tetragonal HfO4Si (I41/amd), complex formed by a substitutional phosphorus impurity at the silicon site and a substitutional yttrium impurity at the hafnium site, charge +1, spin 1/2, about Cs symmetry, nucleus: Y with 8 O at 2.19 to 2.48 Å, part of the defect, 2.48 Å from the atom with the most spin by DFT-HSE06 -> spin density integrated over the atom's Voronoi cell -0.005 electrons, s-orbital spin population in the atom's PAW sphere -0.001 electrons, PAW-sphere p spin population of the atom -0.002 electrons, atomic d spin population ρd (PAW sphere) -0.006 electrons
α-Al2O3, complex formed by a substitutional calcium impurity at the aluminum site and a substitutional lanthanum impurity at the aluminum site, in its lowest form at each charge by DFT-r2SCAN (remark: not checked against measurements) -> lowest principal value of the defect elastic dipole, q = -1, Fermi energy at the valence-band maximum (expansion positive) 24.4 eV, second-largest principal value of the elastic dipole tensor Pij at q = -1 with the Fermi level at the valence band edge (positive sign for expansion) 58.0 eV, P1 in the -1 charge state for EF = Ev (elastic dipole principal values ordered P1 ≥ P2 ≥ P3, positive for dilatation of the crystal) 61.4 eV
clean (-111) surface of HfO2 in the monoclinic phase, band of the symmetric C-H stretch of CH3 bonded to N (the lower in wavenumber of 2 such; 2 modes per cell) at the reacting site after the step SiMe2(NMe2)2 → SiMe2(NMe2)* + NMe2*, 1.3 nm² cell by r²SCAN+rVV10 (remark: not checked against measurements; the product may have lower forms) -> per-cell infrared absorption intensity for light polarized normal to the surface 97 km/mol
O-covered Ir(111) (0.25 ML, fcc sites, 2×2), Cl atom (bonded to W, and to Ir of the surface; Cl-W 2.58 Å, Cl-surface Ir 2.40 Å) of intact adsorbed WOCl4, coverage 0.98 per nm² by r²SCAN+rVV10 (remark: partly dissociated, with a bond stretched by over 18%; at best metastable, as a reacted form is lower; a bond of the surface opens) -> height z (z = 0 at the top heavy atom of the adsorbate-free surface) 1.2 Å
aqueous-phase reaction of Ge(OH)3-OH with water that breaks the Ge–O bond, 3 further explicit waters, in pure water, associative path by r²SCAN-D4/SMD//B3LYP-D4 (remark: this method missed its lab check) -> free energy of activation ΔG_act (25 °C, max. rise from reactants or any prior minimum) 44.1 kJ/mol, log₁₀(k_TST/s⁻¹) per bond (pure H₂O, 25 °C) 5.1
α-cristobalite SiO2(101) with a single-silanol density of 4.9 nm⁻², band of the free O-H stretch of hydrogen-bonded OH2 bonded to La (one mode per cell) at the reacting site after the step La-O-H* + Hf(NMe2)4 → La-O-Hf(NMe2)3* + HNMe2 (earlier: LaCp3 binds at O-H and loses Cp as CpH, then H2O replaces the grafted group's Cp with OH, releasing CpH (twice)), 1.6 nm² cell by r²SCAN+rVV10 (remark: such values missed their lab check in r2SCAN+rVV10; other bonds also changed, which the equation doesn't show; the product may have lower forms) -> band position (harmonic approximation) 3842 1/cm, vibrational wavenumber in the harmonic approximation with hydrogen exchanged for deuterium 2799 1/cm
aqueous Hf-O scission with H3PO4 as the etching species (Hf(OH)F2-OHf(OH)3 cluster for HfO2), 3 further explicit waters, etchant at 1 mol/L, an alternative to the lowest path found, a path on which the metal first binds the new group by r²SCAN-D4/SMD//B3LYP-D4 (remark: this method missed its lab check; the metal has fewer neighbors than in many solids, so may react far more easily than its film; the metal may hold too few waters; ωB97M-V's barriers on metals are below measured ones; forms with a further bridge, which can be much lower, were left out) -> free energy of activation ΔG_act (25 °C, max. rise from reactants or any prior minimum) 56.3 kJ/mol
Si4O5N2 on Si(001), N atom (bonded to 3 Si at 1.70 to 1.77 Å; 2.5 Å from the defect's centre; 0.4 Å into the amorphous Si4O5N2 from the interface) at an O vacancy with added NH (charge 0; 0.2 Å into the amorphous Si4O5N2 from the interface) in a stack by HSE06 ΔSCF (remark: atoms' shifts narrowly missed their lab check; one small model of the interface) -> N 1s CLS vs. the same atom with the defect absent 0.21 eV
bare Ni(111), ordered monolayer of the alcohol C8H18O (R-OH → RO* + ½ H2, R = octyl), 5.5 molecules per nm², 2 per cell by rev-vdW-DF2 (remark: this kind of calculation missed its lab check; such tilts were far too large) -> tail tilt ⟨θ⟩ from the surface normal 21.5 deg
the reaction Co(tmeda)Cl2* → Co(CH3N(CH3)CH2CHN(CH3)CH3)Cl2* + H* on Co/Si-terminated CoSi2(110), tmeda: tetramethylethylenediamine by harmonic transition-state theory on rev-vdW-DF2 (remark: this method missed its lab check on barriers; a much lower path may exist; further bonds break past the saddle) -> log10 of the forward rate constant in s⁻¹ at 200 °C 5.1, log10 of the forward rate constant in s⁻¹ at 300 °C 6.9, log10 of the forward rate constant in s⁻¹ at 400 °C 8.1, log10(k_rev/s⁻¹) at 300 °C, per site at unit coverages 6.6, log10 of the reaction probability per gas-surface collision at 300 °C 0.0
cubic ordered Ga0.75Al0.25P (P-43m), substitutional selenium impurity at the phosphorus site, an ordered alloy by DD-RSH-CAM (remark: a further charge may be stable; this method missed its lab check) -> max. stable charge state q 1 e, lowest stable net charge 0.00 e
surface reaction HCOOH(ads) → HCO(ads) + OH(ads) on PF3-covered Rh(111) (3.0 PF3 per nm²), 1.01 nm² cell by rev-vdW-DF2 (remark: the barrier may be too high, as the path starts above the reactants' lowest state) -> r(C···O) of the scissile bond in the transition structure 2.06 Å, modulus of the imaginary harmonic frequency of the transition structure on a rigid slab 236 1/cm, total net Bader charge of the adsorbed species in the TS geometry -0.55 e, zero-point vibrational energy correction to the forward reaction barrier -0.06 eV
reaction Ni(dmap)2* → Ni(dmap)* + dmap* on Ni/Si-terminated NiSi(111) precovered with 13.0 Si per nm², 1.54 nm² cell, dmap: 1-dimethylamino-2-propoxide by RPBE//rev-vdW-DF2 (remark: this method puts whole depositions too far uphill; the surface itself rearranges; the search may have missed a lower arrangement of the layer) -> ΔE of reaction with adsorbates at infinite separation -3.19 eV
zinc-blende AlAs (F-43m), interstitial H, net spin 0 μB at charge +1 and 1 μB at charge 0 by DFT-HSE06 (remark: one charge is never the lowest (negative U); one vibration describes it poorly; such values missed their lab check) -> Huang–Rhys factor for lattice relaxation after the charge-state change 0 → +1, evaluated in charge state +1 58, effective phonon energy at charge +1, +1/0 configuration coordinate 29 meV, effective phonon energy at charge 0, +1/0 configuration coordinate 32 meV
reaction Al(N(CH3)2)2(Cp)* → Al(N(CH3)2)(Cp)* + N(CH3)2* on Al/Cu-terminated θ-CuAl2(101) by harmonic transition-state theory on optB88-vdW//rev-vdW-DF2 (remark: the same calculation in rev-vdW-DF2 missed its lab check on barriers; the surface itself rearranges) -> log10 of the forward rate constant in s⁻¹ at 200 °C 10.1, log10 of the forward rate constant in s⁻¹ at 300 °C 10.7, log10 of the forward rate constant in s⁻¹ at 400 °C 11.2
an extra Ni atom in amorphous ZnSnO3, mean over cells' lowest sites by HSE06 on r²SCAN geometries (remark: not checked against measurements; a learned potential made the glass; charge or spin leaves the guest in some cells) -> E(+3/+2) - E_VBM 0.34 eV
In-Ga-Zn oxide (amorphous, 5:1:6 metal atomic ratio), Zn atom (bonded to 4 O; 2.27 Å from the defect) at interstitial H (charge -1; as a hydroxyl; nearest metals Zn at 2.3 Å, Zn at 2.4 Å, Zn at 2.5 Å, In at 2.9 Å and Zn at 2.9 Å) by DFT-r2SCAN (remark: not checked against measurements; a learned potential made the glass; it may ionize in a larger cell; metals trap two of the electrons, and in HSE06 such forms are almost never as stable as charge +1; includes a lasting rearrangement of the glass; without the cell's charged background, about 0.2 eV higher per unit of positive charge; with the core hole its sign may differ) -> initial-state contribution to the Zn 1s binding energy shift from the average over Zn atoms in the defect-free film 0.13 eV, Zn 1s binding energy shift without final-state effects, relative to the same atom in the absence of the defect -0.29 eV
polar orthorhombic Hf0.5Zr0.5O2 (space group 29) with cation-site Sr at 3.12% and compensating O vacancies on 1.56% of the O sublattice, clamped to the polar phase's (001) plane at -3% biaxial strain, in its own lowest orientation, one quasi-random Zr16Hf15SrO63 cell by HSE06 on r²SCAN+rVV10 geometries (remark: not checked against measurements) -> energy referenced to the polar Pca21 film -63.6 meV per formula unit
anatase polymorph of TiO2 with 4 Zn and 8 Sb incorporated substitutionally at Ti sites for every 12 formula units, lowest arrangement found, stress-free, space group Cm, the ideal anatase cell's axes a ≤ b by PBEsol on r²SCAN+rVV10 geometries (remark: not checked against measurements) -> site-averaged aa component of the Sb Born effective charge tensor 4.96 e, mean Sb BEC along b 4.67 e, mean Born effective charge Z*cc of Sb 4.62 e, site-averaged aa component of the Zn Born effective charge tensor 2.36 e, mean Zn BEC along b 2.54 e, mean Born effective charge Z*cc of Zn 2.47 e
substitutional Si_(1−x)Mn_x (Fd-3m, x = 3.12%, [Mn] = 1.5×10²¹ cm⁻³), periodic array of neutral dopants, at the undoped r2SCAN lattice, site symmetry -43m by DFT-r2SCAN (remark: not checked against measurements) -> average bond length around Mn 2.419 Å, off-centre displacement of manganese 0.00 Å, total magnetic moment per dopant 3 μB, mean NN distance dNN of the replaced atom (undoped host) 2.357 Å
W(CO)6 adsorbed on Si(111) with monolayer CH3 termination of the top Si atoms, coverage 0.87 per nm², intact by r²SCAN+rVV10 -> surface preparation energy (distortion to the adsorption geometry) 0.00 eV, deformation energy of the adsorbate 0.00 eV, interaction term of the adsorption energy, with adsorbate and surface in their deformed geometries -0.35 eV, adsorption energy contribution from nonlocal vdW correlation -0.27 eV
N2H4* → NH2NH* + H* on Mo(321) precovered with 1.2 C6H6/nm², 1.67 nm² cell by harmonic transition-state theory on optB88-vdW//rev-vdW-DF2 (remark: the same calculation in rev-vdW-DF2 missed its lab check on clean surfaces' barriers) -> log10 of the forward rate constant in s⁻¹ at 200 °C 8.8, log10 of the forward rate constant in s⁻¹ at 300 °C 9.5, log10 of the forward rate constant in s⁻¹ at 400 °C 10.1, log10(k_rev/s⁻¹) at 300 °C, per site at unit coverages -1.9
bare Pt(111), reaction AlCl3 → AlCl2* + Cl* (dissociative adsorption), 1.07 nm² cell by RPBE//r²SCAN+rVV10 (remark: r2SCAN+rVV10 missed its lab check on barriers; its electronic state is in doubt) -> activation barrier relative to the adsorbed state 0.39 eV, apparent activation energy (TS relative to the separated reactants) -0.14 eV, reverse barrier 0.04 eV
fluorinated β-Ga2O3(010) with 11.6×10¹⁴ F/cm², ligand transfer F* + SOCl2 → Cl* + SOFCl, which hands Cl to a top Ga atom (originally bonded to 3 F and 2 O), 1.37 nm² cell by r²SCAN+rVV10 (remark: the surface is metastable, as it has a lower form) -> new chlorine–gallium bond length in the product 2.34 Å
4H-CSi, complex formed by a substitutional arsenic impurity at the silicon site and a substitutional chlorine impurity at the carbon site, 4H polytype, charge -1, spin 1/2, on the hexagonal site of C and the hexagonal site of Si, about C1 symmetry, nucleus: Si with 3 C at 1.83 to 1.84 Å and 1 Cl at 2.40 Å, with the most spin by DD-PBE0 on HSE06 geometries -> spin density integrated over the atom's Voronoi cell 0.272 electrons
trigonal NV2 (P-31m), Ir solute, rich limits set by the pure elements or spontaneous vacancies, ignoring other compounds by PBEsol on r²SCAN geometries (remark: the same calculation in r2SCAN missed its lab check) -> equilibrium activation energy Q for diffusion via V vacancies in the V-rich limit, measured from its lowest-energy site 5.28 eV, equilibrium activation energy Q for diffusion via V vacancies in the N-rich limit, measured from its lowest-energy site 3.59 eV
ionization of [Sn(C2H3O2)(OH)3(H2O)2] in water to its conjugate base [Sn(C2H3O2)(OH)4(H2O)]⁻ and H⁺, ligand, in any protonation state: acetate by LC-ωPBE-D3(BJ)/SMD//B3LYP-D4 with no outer waters and a literature proton hydration energy (remark: the same calculation in ωB97M-V/SMD missed its lab check; the method's mean absolute error on like measurements is 4.1 log units) -> pKa (25 °C) 4.9
chlorine substituting for oxygen in amorphous gallium zinc oxide with Ga:Zn = 5:1, at an O site originally bonded to Ga at 1.86 Å, Ga at 1.86 Å, Ga at 1.95 Å by DD-PBE0 (remark: a learned potential made the glass; not checked against measurements; one site in one model; one of its charges may have a lower form; the ion has left its site, so it's more like an interstitial near a neutral vacancy; includes a lasting rearrangement of the glass) -> E_CBM - E(+1/-1) 0.52 eV
rutile GeO2 (P42/mnm) doped with Sb on 4.17% of the Ge sites (1.5×10²¹ cm⁻³), periodic array of neutral dopants, at the undoped r2SCAN lattice, no spin-orbit coupling by LAK on r²SCAN geometries (remark: not checked against measurements) -> no. of mobile electrons per dopant atom 1
h-BN (P63/mmc), complex formed by a substitutional aluminum impurity at the boron site and a substitutional carbon impurity at the boron site, at the measured lattice, charge 0, spin 1/2, about C1 symmetry, nucleus: B with 3 N at 1.41 to 1.49 Å, 2.58 Å from the atom with the most spin by PBEsol on HSE06 geometries -> isotropic component of the boron-11 hyperfine interaction 2.70 MHz, ¹¹B anisotropic hyperfine constant b (A∥ = a + 2b) 2.96 MHz, nuclear quadrupole coupling constant of ¹¹B 3.07 MHz, spin density integrated over the atom's Voronoi cell 0.046 electrons
clean Si(001) 2×1, reaction Bi (second layer) + Si (top layer) → Bi (top layer) + Si (second layer) (direct exchange between the top two layers; the two bonded atoms swap places directly, with no adatom or vacancy to help), 2.36 nm² cell by r²SCAN+rVV10 (remark: not checked against measurements) -> energy barrier measured from an intermediate 0.71 eV, reverse barrier 2.02 eV
bismuth cluster (n = 2) on a bare RuAl(110) substrate, unreacted with the surface by DFT-PBEsol (remark: the same calculation in r2SCAN+rVV10 missed its lab check) -> heaped or upright minus flat-lying energy difference 3.40 eV